We ran r²SCAN+rVV10 on a substrate-free Hf₀.₅Zr₀.₅O₂ film 8 cation layers thick, cut parallel to the (201) plane of the antipolar Pbca crystal (10.0 x 5.2 x 5.1 Å reference cell for hkl, interleaved Hf and Zr planes, top and bottom surfaces each with 6 H₂O adsorbed per 75 Å² cell) (remark: not checked against measurements; some molecules are loosely bound and turn easily; sensitive to the arrangement of H) and found that its percent change in the distance between cation planes 1 and 2 with respect to the bulk (counting from the side with the higher vacuum level) is -6.0 %, its percent change in the distance between cation planes 2 and 3 with respect to the bulk (counting from the side with the higher vacuum level) is 2.7 %, its percent change in the distance between cation planes 3 and 4 with respect to the bulk (counting from the side with the higher vacuum level) is -0.6 %, its percent change in the distance between cation planes 4 and 5 with respect to the bulk (counting from the side with the higher vacuum level) is 0.7 %, its percent change in the distance between cation planes 5 and 6 with respect to the bulk (counting from the side with the higher vacuum level) is -0.7 % and its percent change in the distance between cation planes 6 and 7 with respect to the bulk (counting from the side with the higher vacuum level) is 2.5 %. When the reaction Cu* + PMe3(g) → Cu(PMe3)* at a top Cu atom (originally bonded to 3 Cl) on (110) CuCl surface (surface area of 1.60 nm² per cell) is calculated with HSE06-D3(BJ)//r²SCAN+rVV10 (remark: not checked against measurements; the whole slab distorted, so it may not be the real surface), the reaction energy of the ligand's uptake is -1.58 eV. We ran r²SCAN+rVV10 on one N atom on free-standing graphene with a divacancy whose 4 rim atoms are replaced by O (at the penetration transition state) (remark: bonds of the sheet break open; the spin state depends on the k-mesh) and found that its net spin moment is 0.00 Bohr magnetons. We ran LAK on r²SCAN geometries on an O atom (bonded to 4 Zn; 3.39 Å from the defect) at an O vacancy holding one H (charge +1; as H on metal; the missing O was bonded to 1 Ga and 2 Zn; nearest metals Ga at 1.7 Å, Zn at 1.9 Å, Zn at 2.1 Å, Ga at 3.2 Å and Zn at 3.2 Å) in amorphous Ga-Zn oxide (Ga:Zn = 1:5) (remark: such values missed their lab check; a learned potential made the glass; the sign means little, as η is near 1) and found that its ¹⁷O quadrupole coupling constant (C_Q) is 2.49 MHz. When wet-chemical Si-H bond oxidation by aqueous H₂O₂ in a SiH(SiH₃)₂-H cluster representing silicon (2 additional explicit water molecules, 1 M etchant, single-step oxidation, alternative to the lowest pathway found) is calculated with LC-ωPBE-D3(BJ)/SMD//B3LYP-D4 (remark: this method missed its lab check; a closed shell was kept, though an open one is lower), the Δ‡G at 25 °C (greatest increase from the reactants or any preceding local minimum) is 206.8 kJ mol⁻¹. When N on a lattice site next to Al on a lattice site in diamond cubic Si (total magnetization (μB): 0 for q = 0, 1 for q = -1) is calculated with DD-r²SCAN, the charge-state transition level (0/-1) referenced to the VBM is 0.93 eV and the charge-state transition level (0/-1) under the CBM is 0.22 eV. We ran r²SCAN on an O atom (bonded to 3 In; 3.63 Å from the defect) at interstitial H (charge -1; as a hydroxyl; nearest metals In at 2.4 Å, In at 2.5 Å, In at 2.7 Å, In at 2.9 Å and Ga at 3.2 Å) in amorphous 10:1:1 indium-gallium-zinc oxide (remark: not checked against measurements; a learned potential made the glass; it may ionize in a larger cell; metals trap two of the electrons, and in HSE06 such forms are almost never as stable as charge +1; includes a lasting rearrangement of the glass; without the cell's charged background, about 0.2 eV higher per unit of positive charge; with the core hole its sign may differ) and found that its initial-state chemical shift of the O 1s binding energy from its mean in the defect-free film is -0.50 eV and its initial-state oxygen 1s core-electron binding energy minus that of the same atom without the defect is 0.01 eV. When gaseous Si(NH2)(OMe)2 (name: amidodimethoxosilicon) is calculated with G0W0@ωB97X-D3(BJ)//ωB97X-D3(BJ) (remark: not checked against measurements), the binding energy of the occupied level numbered 19 from the HOMO, degenerate sets counted once is 30.9 eV and the binding energy of the occupied level numbered 20 from the HOMO, degenerate sets counted once is 31.4 eV. We ran r²SCAN on an O vacancy holding one H in amorphous In-Al-Zn oxide (In:Al:Zn = 3:1:2) (charge +1, with H bonded to In at 1.88 Å, In at 1.92 Å, and 2.44 Å from the nearest O) (remark: a learned potential made the glass; this method's wavenumbers just missed their lab check) and found that its harmonic ν_max of H is 1405 cm^-1 and its Bader net charge on hydrogen is -0.45 e. When C on O's site in hexagonal La2O3 (space group P-3m1) (net spin 1 μB at charge +1 and 2 μB at charge 0, in a metastable form at charge +1) is calculated with r²SCAN (remark: one charge is never the lowest (negative U); a lower electronic state was found; such energies were too low in their lab check), the vertical emission energy for radiative electron capture at charge state +1 is 2.31 eV and the E_opt (vertical), electron photoionization to the conduction band from charge 0 is 3.69 eV. We ran DFT-LDA on zinc-blende Al₀.₇₅Sc₀.₂₅N co-doped with 8.33% Ti on the cation sublattice and 8.33% C on the anion sublattice (σ = 0, single SQS configuration, Al₃₂Sc₁₂Ti₄C₄N₄₄) (remark: not checked against measurements) and found that its lattice constant a is 4.488 Å. When the bond-breaking step RuCl₂(CO)₃* → RuCl(CO)₃* + Cl* on silicon-precovered ruthenium (0001), 11.8 Si nm⁻² (in-plane cell area 1.02 nm²) is calculated with harmonic transition-state theory on RPBE//rev-vdW-DF2 (remark: the surface itself rearranges; an adsorbed state may be short-lived; it may split as it lands; the layer has a lower arrangement that the search missed; an earlier saddle may be higher; may be too fast, as any rise to the separated fragments isn't counted), the log10 kf(200 °C) in s⁻¹ is 12.7, the log10 kf(300 °C) in s⁻¹ is 12.7 and the log10 kf(400 °C) in s⁻¹ is 12.7. When a Sn-on-Hf substitution next to a N-on-O substitution in m-HfO₂ (charge 0, spin 1/2, on the O site with 3 Hf at a mean 2.08 Å, about C1 symmetry, nucleus: O with 4 Hf at 2.14 to 2.25 Å, 3.0 Å from the atom with the most spin) is calculated with PBEsol on HSE06 geometries (remark: this charge is never the stable one), the ¹⁷O isotropic hyperfine coupling constant is -3.35 MHz, the electron–nuclear dipolar coupling constant T for ¹⁷O (A∥ = A_iso + 2T) is -2.58 MHz, the ¹⁷O CQ is -0.79 MHz and the Voronoi atomic spin population ρ is 0.016 electrons. When cleavage of SiHCl₃* into SiHCl₂* + Cl* on a Mo₃Si(110) slab terminated by Si and pre-covered by 3.7 PF₃ per nm² (in-plane cell area 1.35 nm²) is calculated with r²SCAN+rVV10//rev-vdW-DF2 (remark: the same calculation in rev-vdW-DF2 missed its lab check on clean surfaces' barriers; a lower path, on which other bonds change too, may exist; it binds differently on the clean surface; the clean surface's value is doubtful), the ΔETS relative to the clean surface (gas-phase reference for both) is 0.67 eV. We ran r²SCAN on an O atom (bonded to 2 In and 1 Zn; to 2 In and 2 Zn without the defect; 2.84 Å from the defect) at an O vacancy holding one H (charge -1; as H on metal; the missing O was bonded to 3 Zn; nearest metals Zn at 1.7 Å, Zn at 1.7 Å, Zn at 2.8 Å, Zn at 3.1 Å and In at 3.1 Å) in amorphous In-Zn-O with In:Zn = 1:2 (remark: not checked against measurements; a learned potential made the glass; it may ionize in a larger cell; metals trap two of the electrons, and in HSE06 such forms are almost never as stable as charge +1; includes a lasting rearrangement of the glass; without the cell's charged background, about 0.2 eV higher per unit of positive charge; with the core hole its sign may differ) and found that its initial-state chemical shift of the O 1s binding energy from its mean in the defect-free film is -0.48 eV and its initial-state oxygen 1s core-electron binding energy minus that of the same atom without the defect is -0.55 eV. We ran rev-vdW-DF2//r²SCAN+rVV10 on a neutral Te atom on Si's site in clean Si(001)-2×1, with its top layer of P (2.36 nm² cell) (remark: r2SCAN+rVV10 missed its lab check) and found that its E_seg(9→2), negative = favourable is -1.19 eV, its segregation energy from the ninth to the third atomic layer (between the dimer rows), negative if favourable is -0.29 eV, its ΔE_seg (L9 → L3, sub-dimer-row site), <0 favourable is -0.08 eV, its energy change on moving the atom from the ninth to the fourth layer, beneath a dimer row is 0.23 eV and its E_seg(9→6), negative = favourable is -0.01 eV.